Computed values

Rb2TlI3 in Immm, no. 71, biaxially strained by -1.5% in the (001) plane
functional: DFT (PBEsol)
volume per atom: 45 Å3/atom

MgS2 in R-3m, no. 166
functional: r2SCAN meta-GGA
volume per atom: 21 Å3/atom

Ni5AuSn6 in R-3, at 4 GPa
functional: r²SCAN+rVV10+SOC
volume per atom: 17 Å3/atom

Nb2C in P-3m1
functional: revTPSS
volume per atom: 14 Å3/atom

Sr2CdPAs in P2_1/m, no. 11
functional: DFT (PBEsol)
volume per atom: 28 Å3/atom

HfAg5 in P-62m, no. 189
functional: r²SCAN+SOC
volume per atom: 18 Å3/atom

RbAgAu2Se2 in C2/m, no. 12
functional: optB88-vdW
volume per atom: 29 Å3/atom

NbTe2Br2 in P-1, no. 2
functional: HSE06+D3(BJ)
volume per atom: 27 Å3/atom

Na4RaP2 in R-3m, -1% uniaxial strain along [1-100]
functional: PET-MAD-S 1.6+D3(BJ) (machine-learned potential)
volume per atom: 25 Å3/atom

Hg4SeTe3 in Pm, no. 6
functional: DFT (PBEsol)
volume per atom: 33 Å3/atom

Nb3Mo3Al2C4 in P3m1
functional: DFT (PBEsol)
volume per atom: 13 Å3/atom

Ni3Pd in I4/mmm, no. 139
functional: DFT (PBEsol)
volume per atom: 12 Å3/atom

LaPdGe in P63/mmc
functional: r2SCAN meta-GGA
volume per atom: 23 Å3/atom

Hg7STe6 in R-3m, no. 166
functional: SevenNet-0 (machine-learned potential)
volume per atom: 28 Å3/atom

Rb4HCl2Br in P2/m, no. 10, +0.5% uniaxial deformation along [100]
functional: B1WC
volume per atom: 35 Å3/atom

RaSr2Se3 in P-3m1, no. 164, biaxially strained by +1% in the (11-20) plane
functional: r2SCAN meta-GGA
volume per atom: 34 Å3/atom